First-principles data

Task: estimate the r2SCAN+rVV10 result for Ruddlesden-Popper Sr2TiO4 with 2 Sr replaced by La and 2 Ti replaced by Al per 4 formula units (lowest arrangement found, stress-free, space group Pmma) (remark: not checked against measurements).
Answer: average La–ligand bond length 2.579 angstrom, shortest La–ligand distance 2.367 angstrom, effective coordination number (ECN) of lanthanum 8.5, largest deviation of La from its ideal lattice site 0.01 angstrom, average Sr–ligand bond length 2.642 angstrom and shortest Sr–ligand distance 2.456 angstrom

Task: estimate the r2SCAN+rVV10 result for LaAlO3 (perovskite) ((111) film at 0% biaxial strain, space group C2/c) (remark: not checked against measurements; its symmetry isn't settled).
Answer: average La–ligand bond length 2.650 angstrom, shortest La–ligand distance 2.500 angstrom, effective coordination number (ECN) of lanthanum 11.4, largest deviation of La from its ideal lattice site 0.00 angstrom, average Al–ligand bond length 1.897 angstrom and shortest Al–ligand distance 1.896 angstrom

Task: estimate the r2SCAN+rVV10 result for perovskite LaInO3 (stress-free, space group Pnma) (remark: not checked against measurements).
Answer: average La–ligand bond length 2.495 angstrom, shortest La–ligand distance 2.374 angstrom, effective coordination number (ECN) of lanthanum 6.2, largest deviation of La from its ideal lattice site 0.33 angstrom, average In–ligand bond length 2.165 angstrom and shortest In–ligand distance 2.157 angstrom